First-principles data

Within r2SCAN meta-GGA, Ta at the Σ5(001) twist GB in fcc Ir (boundary loaded with 1.35 solute atoms per nm²) (remark: this method missed its lab check) is found to have an E_seg at the most stable site (reference: most stable site in bulk Ir, negative = bound) of -0.24 eV.